When a (100)-cut slab of RhPdAs (about 8 Å thick (on the ordered crystal's own axes), with Ir for the outermost Rh) is calculated with v2-sregTM, the work function is 4.92 eV.
We ran r2SCAN+D3(BJ) on the (11-20) surface of V4ZnAlC2 (space group P-6m2) (4.3 Å film) and found that its work function is 4.12 eV.